Calculated properties

Formula & Space group & Case & Method & Cell parameter a [angstrom] & Length of lattice vector b [angstrom] & c [angstrom] & ⟨d⟩ from the doped site to its 4 NNs [angstrom] & ΔV_atom/V_atom [%] \\
\hline
ordered Hf0.75Zr0.25O2 & Amm2, no. 38 & Nb on the Hf site (site 1 of 2), 1 in every 6 substituted & DFT (r2SCAN) & 3.584 & 7.166 & 10.36 & 2.005 & -0.528 \\